Formula; Case; Functional; Remark; Result
wurtzite Zn0.67Mg0.33O with Zr on 4.17% of the cation sites and compensating vacancies on 4.17% of the cation sites; stress-free, one quasi-random Zn28Mg16Zr2O48 cell; GGA-PBEsol; not checked against measurements; "static relative permittivity ε_r normal to c at constant strain 7.93; static relative permittivity ε_r along c at constant strain 12.04"
the aqueous oxidation of the Si-Si bond of SiF2-Si on an edge of a ten-atom cage cut from silicon and capped with H, as on a (100) face (a cluster model of silicon) by peracetic acid; 3 further explicit waters, etchant at 1 mol/L, multistep oxidation; r2SCAN-D4/SMD//B3LYP-D4; this method missed its lab check; "Gibbs free energy barrier at 25 °C (largest rise from the reactants or any preceding minimum) 30.1 kJ/mol; log10 of the Eyring rate constant per bond (s⁻¹) at 25 °C and 1 M etchant 7.5"
gaseous RuF2(OH); name: difluoro(hydroxo)ruthenium; ωB97M-V without VV10//ωB97X-D3(BJ); not checked against measurements; mean static electronic polarisability 6.03 Å3
InP; antimony substituting for indium (Sb_In), charge +2, defect conc. 1E20 cm-3, w/o free-carrier scattering; PBEsol (partly with r2SCAN force constants) + T-matrix and Boltzmann transport; the same calculation in r2SCAN missed its lab check on dopants that give free carriers; lattice thermal conductivity κ_L at 300 K in the mass-only approximation for defect scattering 50.3 W m-1 K-1